Calculated properties

Formula	Space group	System	Method	Remark	Result
gas-phase oxygen transfer Rh(hfac)(CO)2 + N2O → RhO(hfac)(CO)2 + N2	-	hfac: hexafluoroacetylacetonate	ωB97M-V//ωB97X-D3(BJ)	this method missed its lab check on activation energies; a far lower saddle may exist	enthalpic barrier at 298 K from infinitely separated reactants along the triplet reaction path 215.1 kJ/mol
isolated Mo adatom on 2 ML of pseudomorphic Ti on Ta(110)	-	-	GGA-PBEsol	the added element's arrangement is assumed	d(ad–Ti), shortest, most stable site 2.33 Å; vertical adatom height in the most favourable adsorption site, referenced to the clean surface's outermost atom 1.25 Å; absolute Hirshfeld spin moment of the adatom at its most stable site 0.00 μB
one Ar atom on a free-standing graphene sheet bearing a Stone–Wales defect	-	-	transition-state theory on HSE06-D3(BJ) on r²SCAN+rVV10 geometries	not checked against measurements; bonds of the sheet break open; rough, by a factor of ten or more; no tunnelling	per-pore rate of crossing the membrane barrier as log₁₀(r/s⁻¹), from the free gas at 25 °C and 1 bar -242.3; per-pore rate of crossing the membrane barrier as log₁₀(r/s⁻¹), from the free gas at 400 °C and 1 bar -104.2
cubic Al	Fm-3m, no. 225	vacancy-assisted Ag migration, replacing aluminum, with an aluminum-site vacancy as its partner	r²SCAN	-	Ag magnetic moment at the saddle point 0 μB; relaxation volume at the saddle point 1.1 Å3; shortest Ag–Al separation in the transition-state geometry 2.57 Å
monoclinic ZrO<sub>2</sub>	-	C at an interstitial site, M<sub>tot</sub> = 0 μ_B at q = 0, M<sub>tot</sub> = 1 μ_B at q = -1, metastable state at q = 0	r²SCAN	one charge is never the lowest (negative U); such barriers missed their lab check, and real ones can be far lower	ΔE<sub>b</sub> for electron capture, q = 0 (classical, from potential energy curves along the configuration coordinate) 0.00 eV; Marcus electron-capture barrier, q = 0 0.00 eV
BP (F-43m) with 6.25% of the P atoms replaced by Se (2.7×10²¹ cm⁻³)	-	periodically repeated neutral dopants, lattice constants fixed at the undoped r2SCAN values, no SOC	TASK on r²SCAN geometries	the same calculation in HSE06 missed its lab check	calculated change in the gap between the host-like VBM and CBM on doping -0.010 eV
amorphous Si<sub>2</sub>N<sub>2</sub>O surface bearing 1.7 NH<sub>2</sub> groups, 3.4 OH groups and 3.4 NH groups per square nanometer	-	etch step (*O)Si(OH)3 + H2O(g) → *OH + Si(OH)4(g) (H2O breaking the last Si-O back bond, with a neighbouring group of the surface as the proton's relay; once the site has reacted with 2 H2O), initial d(Si-O) = 1.62, 1.62, 1.63, 1.63 Å at the reacting Si, 1.62 Å bond broken, cell area 1.18 nm²	r²SCAN+rVV10	its edge-sharing tetrahedra may be unusually reactive; one patch of a glass that a learned potential made; one site of one small amorphous model; the surface is metastable, as it has a lower form	product N-H bond length (new bond) 1.01 Å; product O-H bond length (new bond) 0.96 Å
reactant complex of the gas-phase oxidative addition Rh(EtCp)(CO) + H2O → RhH(EtCp)(OH)(CO)	-	S = 0	ωB97X-D3(BJ)	-	O-H bond length (bond that breaks during the reaction) 0.97 Å; Mayer bond order of the reaction's scissile O–H bond 0.97; r(Rh–O) for the bond made in the reaction 2.23 Å; MBO(Rh–O) for the bond formed during the reaction 0.29; r(Rh–H) for the bond made in the reaction 2.68 Å; MBO(Rh–H) for the bond formed during the reaction 0.00
the aqueous cleavage of the Si-O bond of Si(OH)F2-OSiH3 (a cluster model of SiO2) by HF	-	1 further explicit water, etchant at 1 mol/L, associative path	r²SCAN-D4/SMD//B3LYP-D4	this method missed its lab check; the change with temperature is unreliable	log10 of the reaction rate per bond in 1/s from the Eyring equation at 80 °C with 1 M etchant 5.3
aqueous etch step in which F⁻ breaks the Si-O bond of Si(OH)<sub>3</sub>-OH	-	1 explicit waters beyond the reactants, c(etchant) = 1 mol/L, associative	B3LYP-D4/C-PCM	this method missed its lab check; with so few waters the barrier may be far off	rise in G at 25 °C evaluated between the same two points as the ωB97M-V barrier 71.2 kJ/mol
SiO<sub>2</sub>(101) (α-cristobalite, 4.9 single silanols/nm²)	-	band of the O-H stretch of OH bonded to Si (one mode per cell) at the reacting site before the step O-SiMe3* + AlMe2(OiPr) → O-AlMe(OiPr)* + SiMe4 (earlier: SiMe3(NMe2) binds at O-H and loses NMe2 as HNMe2), 1.6 nm² per periodic cell	GGA-PBEsol	not checked against measurements	per-cell infrared absorption intensity for light polarized normal to the surface 30 km/mol
hydroxylated bixbyite In<sub>2</sub>O<sub>3</sub>(111) substrate with 3.4 × 10¹⁴ bridging OH groups/cm²	-	surface In atom (bonded to 5 O, and to Cl of the adsorbate; 1.3 Å below the adsorbate-free surface's top heavy atom) beside reacted HCl (split into Cl (on In) and H (on O)), surface coverage 0.56 nm⁻²	HSE06 ΔSCF on r²SCAN+rVV10 geometries	its lab check passed, but had no case like this; other products may be lower	XPS chemical shift of In 3d5/2 from the substrate component 0.57 eV
non-crystalline InGaZnO<sub>4</sub> formed by cooling at 3 kelvin per picosecond	-	O atom (bonded to 2 Ga and 1 Zn; to 1 In and 2 Ga without the defect; 3.48 Å from the defect) at interstitial H (charge -1; as a hydroxyl; nearest metals Zn at 2.5 Å, In at 2.5 Å, Zn at 2.5 Å, In at 2.6 Å and Zn at 2.6 Å)	LAK on r²SCAN geometries	such values missed their lab check; a learned potential made the glass; it may ionize in a larger cell; metals trap two of the electrons, and in HSE06 such forms are almost never as stable as charge +1; includes a lasting rearrangement of the glass	¹⁷O quadrupole coupling constant (C_Q) 4.86 MHz
reaction HCOOH* → COOH* + H* on Ru(0001) precovered with 1.3 hfac per nm²	-	1.59 nm² cell, hfac: hexafluoroacetylacetonate	r²SCAN+rVV10//rev-vdW-DF2	the same calculation in rev-vdW-DF2 missed its lab check on clean surfaces' barriers; any barrier to entering the layer is left out	E<sub>a</sub>,app (from the gas-phase reactant) -1.09 eV
amorphous Al<sub>2</sub>O<sub>3</sub> film between (110)-oriented tungsten electrodes	-	W atom (bonded to 9 W at 2.68 to 3.21 Å and 1 Al at 2.78 Å; in the electrode's outer plane) in a stack	r²SCAN ΔSCF	atoms' shifts narrowly missed their lab check; one small model of the interface; the stack has a lower, rebuilt form	W 4f7/2 BE (vs. E<sub>F</sub>, calibrated to one measured line) 30.82 eV; shift in W 4f binding energy from its average over the electrode's interior tungsten atoms -0.28 eV
CdF<sub>2</sub>(111) slab	-	reaction Cd* + 2 F* + H(Me2amd)(g) → Cd vacancy + CdF(Me2amd)(g) + HF(g) (Me2amd = N,N'-dimethylacetamidinate) at a top Cd atom (originally bonded to 7 F), 1.50 nm² slab cell	rev-vdW-DF2//r²SCAN+rVV10	r2SCAN+rVV10 missed its lab check on which materials etch	overall reaction energy, normalized per atom removed 3.68 eV
CuSbP<sub>2</sub>Se<sub>6</sub> monolayer isostructural with monolayer CuInP<sub>2</sub>S<sub>6</sub>	-	paraelectric phase, on the ferroelectric lattice	HSE06 on r²SCAN+rVV10 geometries	not checked against measurements	energy measured from the polar state 85.03 meV per 10-atom cell
gaseous AsH2(NiPr2)	-	name: (diisopropylamino)arsine	G0W0@ωB97X-D3(BJ)//ωB97X-D3(BJ)	-	BE of occupied level 7 (levels counted from the highest, degeneracies grouped) 13.3 eV; BE of occupied level 8 (levels counted from the highest, degeneracies grouped) 13.7 eV; BE of occupied level 9 (levels counted from the highest, degeneracies grouped) 14.1 eV; BE of occupied level 10 (levels counted from the highest, degeneracies grouped) 14.5 eV; BE of occupied level 11 (levels counted from the highest, degeneracies grouped) 14.9 eV; BE of occupied level 12 (levels counted from the highest, degeneracies grouped) 15.5 eV
HfZrO<sub>4</sub>	P2<sub>1</sub>, no. 4	Li substituting for Hf, alloy with an ordered atomic arrangement	r²SCAN with HSE06 band edges	a further charge may be stable	highest stable charge state 1 e; lowest stable charge state -3 e
single Ge atom adsorbed on Rh(111)	-	-	GGA-PBEsol	not checked against measurements	energy of adsorption from the free atom (negative for stable adsorption) -5.519 eV
amorphous ternary oxide containing indium and zinc in a mole ratio of 1 to 1	-	Zn atom (bonded to 5 O; to 4 O without the defect; 2.99 Å from the defect) at an O vacancy (charge +2; the missing O was bonded to 3 In and 1 Zn; nearest metals Zn at 1.8 Å, In at 2.5 Å, In at 2.7 Å, In at 2.7 Å and Zn at 3.0 Å)	LAK on r²SCAN geometries	such values missed their lab check; a learned potential made the glass; includes a lasting rearrangement of the glass	QCC C_Q for Zn-67 18.7 MHz
hydroxylated monoclinic HfO2(-111), with 2.3 terminal OH, 2.3 bridging OH and 2.3 H2O per nm²	-	surface Hf atom (bonded to 6 O, and to N of the adsorbate; 1.9 Å below the adsorbate-free surface's top heavy atom) beside intact adsorbed pyridine, coverage 0.76 per nm²	HSE06 ΔSCF on r²SCAN+rVV10 geometries	its lab check passed, but had no case like this; its calibration, in a metal, may not carry over; less sure for a transition metal in a compound	Hf 4f7/2 core ionization energy (relative to the vacuum level of the surface with no adsorbate, calibrated using one experimental peak) 21.07 eV
hexagonal ZrB<sub>2</sub>	P6/mmm, no. 191	vacancy-assisted Bi migration, replacing zirconium, with a zirconium-site vacancy as its partner	r²SCAN	-	QTAIM charge of Bi in the ground-state configuration 0.89 e; magnetic moment of Bi in the lowest-energy state 0 μB; defect-induced volume change upon relaxation, lowest-energy state 4.1 Å3; shortest Bi-B distance in the lowest-energy state 2.49 Å; shortest Bi-Zr distance in the lowest-energy state 3.02 Å
reaction Al(N(CH3)2)2(acac)* → Al(N(CH3)2)2* + acac* on Al-terminated NiAl(100)	-	acac: acetylacetonate	rev-vdW-DF2	DFT didn't follow the whole path	r(Al···O) of the scissile bond in the transition structure 2.80 Å; modulus of the imaginary harmonic frequency of the transition structure on a rigid slab 65 1/cm; q<sub>ads</sub>(TS), net Bader charge -3.09 e; ZPE correction to E<sub>a</sub>,fwd -0.03 eV
cubic AuAl<sub>2</sub>	Fm-3m, no. 225	S at an interstitial site, most stable, S-for-Au kick-out, S surrounded by 4 Al, host Au relaxed off lattice sites, reservoir S<sub>2</sub>(g)	RPBE on rescaled r²SCAN geometries	not checked against measurements; the lowest interstitial has a host atom off its site, which may take a high barrier to reach; in the undisturbed crystal it would dissolve less, bind to vacancies more strongly and perhaps move faster	dissolution energy neglecting zero-point vibrations 1.39 eV; E<sub>sol</sub> incl. r2SCAN ZPE 1.40 eV
SiBr<sub>3</sub>Cl + HCl → SiBr<sub>2</sub>Cl<sub>2</sub> + HBr protolysis transition state in the gas phase	-	singlet pathway	ωB97X-D3(BJ)	-	absolute frequency of the imaginary mode 407 1/cm; Σq_Hirshfeld (atoms of reactant 1) -0.17 e
amorphous Ga-Zn oxide (Ga:Zn = 1:1)	-	Ga atom (with a share of the trapped electrons; neighbours O at 1.90, 1.91 and 2.09 Å; nearest metal Zn at 2.52 Å; 1.62 Å from the defect) at an O vacancy (charge 0; the missing O was bonded to 2 Ga and 1 Zn; nearest metals Zn at 1.5 Å, Ga at 1.6 Å, Ga at 2.5 Å, Zn at 3.0 Å and Ga at 3.3 Å)	HSE06 on r²SCAN geometries	such values missed their lab check; a learned potential made the glass; the sign means little, as η is near 1	quadrupole interaction constant C_Q of the ⁷¹Ga nucleus -32.9 MHz; asymmetry η<sub>Q</sub> of the quadrupole coupling tensor 1
cubic RuSi	Pm-3m, no. 221	bromine trapped by the ruthenium vacancy, Br coordination: 8 Si + 4 Ru	r²SCAN	-	partial charge on bromine from Bader analysis -0.72 e; Bader atomic volume of bromine 16.4 Å3
AlN(0001), with three F for every four top Al atoms	-	surface F atom (bonded to Al; level with the adsorbate-free surface's top heavy atom; one of 5 alike) beside intact adsorbed SiCl4, coverage 1.00 per nm²	r²SCAN on r²SCAN+rVV10 geometries	the slab has an unscreened polarization field; at best metastable, as a reacted form is lower; a bond of the surface opens	F Bader charge (ground state) -0.85 e; atoms-in-molecules (AIM) charge on F with the core vacancy present and its charge counted 0.00 e; CLS_max − CLS_min for F 1s over like atoms (initial state) 0.15 eV
thermal ALD of NiSi on Ni/Si-terminated NiSi(111) from Ni(iPr-amd)2, then SiCl4, then H2	-	doses: 10 Pa for 2 s then 100 Pa for 10 s then 100 Pa for 10 s, with 5 s purges, iPr-amd: N,N'-diisopropylacetamidinate	a mean-field microkinetic model on rev-vdW-DF2 (worse than guessing on published processes)	this model missed its lab check; growth from the precursor alone may be false; the precursor already loosens a ligand as it lands; the model has no sink for the precursor's carbon, so any that stays limits growth; self-limited growth, off the film's composition	net GPC (Ni, 400 °C) 1.8 atoms/nm²
amorphous 4:1:1 indium-gallium-zinc oxide	-	O atom (bonded to 2 In, 1 Ga and 1 Zn; 3.03 Å from the defect) at interstitial H (charge +1; as a hydroxyl; nearest metals Zn at 2.4 Å, Zn at 2.5 Å, In at 2.6 Å, Ga at 2.6 Å and Ga at 2.8 Å)	LAK on r²SCAN geometries	such values missed their lab check; a learned potential made the glass	¹⁷O quadrupole coupling constant (C_Q) 1.83 MHz
substitutional In on the Mo site in amorphous MoN	-	avg. over sites	RPBE on r²SCAN geometries	not checked against measurements; a learned potential made the glass; only 2 sites gave a value; sites were chosen for an easy hop of the host's atom	solute–vacancy binding energy for an adjacent Mo vacancy (positive = attraction) 1.09 eV